Computed values

MgAs3P [Pc, No. 7]
functional: hybrid DFT (HSE06)
mass density: 4.158 g/cm³
mean NN distance: 2.394 Å
length of lattice vector a: 5.323 Å
b-axis lattice constant: 5.365 Å
lattice parameter c: 7.915 Å
conventional unit-cell parameter β: 98.32 deg

Sn [P63/mmc, No. 194], (0001) slab, 3.8 Å thick hydrogen-passivated film
functional: DFT-PBEsol
VBM depth below vacuum: 4.91 eV

Sc2MnS4 [C2/m, No. 12], Cl(S) (4-fold site), 1 of 16 replaced
functional: DFT-PBEsol
ΔE_sub: -0.39 eV

Li2CaMgBr6 [R3, No. 146]
functional: DFT (r2SCAN)
volume per atom: 26.0 Å³/atom

Sr2SnO4 [Cmce, No. 64], Lu(Sr), 1 of 8 replaced
functional: vdW-DF
remark: doubtful: it includes the strain energy of another functional's geometry
ΔE_sub: -0.15 eV

MgZn3Si2O8 [C2, No. 5], neutral V(Zn) (site 2 of 2), periodic cell with 28 atoms
functional: DFT (r2SCAN)
mean outward relaxation of the nearest neighbours around the defect: 0.144 Å
largest displacement of a host atom: 0.330 Å

HgTe [F-43m], I substituting for Te, 12.5% I
functional: DFT (r2SCAN)
length of lattice vector a: 6.655 Å
mean distance between the dopant and its 4 nearest neighbours: 3.183 Å
relative change in mean atomic volume: 3.796 %

NbMo3Al2C2 [P3m1], neutral Al-on-Mo antisite (site 3 of 3), 32-atom cell
functional: DFT (r2SCAN)
mean outward relaxation of the nearest neighbours around the defect: -0.036 Å
largest displacement of a host atom: 0.078 Å

Cr4N [Fdd2, No. 43], (010) slab, 9.2-Å-thick slab
functional: DFT (LDA)
WF: 4.06 eV

Sr2Sc2Bi2S [I4/mmm, No. 139]
functional: OFR2
average DOS within approximately ±0.4 eV of the Fermi level: 0.985 states/eV per atom

Ga4P2AsSb [P2221, No. 17], Te(As), 1 of 4 replaced
functional: optB88-vdW
theoretical maximum gap around the Fermi energy: 0.318 eV
theoretical HOMO-LUMO energy gap ΔEHL: 0.000 eV

MgCd2HgS4 [P3m1], neutral Mg vacancy, 32-atom cell, from the pure elements
functional: DFT (LDA)
defect formation enthalpy ΔHf: 5.79 eV

FrLi2As [Pmmn, No. 59]
functional: hybrid DFT (HSE06)
ΔHf: -0.63 eV per atom

Cd3S2Se [Pmn21, No. 31], Ga(Cd) (next to 4 S), 1 of 12 replaced
functional: DFT (LDA)
theoretical maximum gap around the Fermi energy: 0.232 eV
theoretical HOMO-LUMO energy gap ΔEHL: 0.000 eV

K3Cl2I [P-3m1, No. 164], (11-20) slab, 9.2-Å-thick slab
functional: HLE16
VBM depth below vacuum: 6.29 eV

Y4AgZn [P4/mmm, No. 123], (110) slab, 10.0-Å-thick slab
functional: DFT (LDA)
remark: doubtful: it includes the strain energy of another functional's geometry
surface energy per unit area: 1.08 J/m^2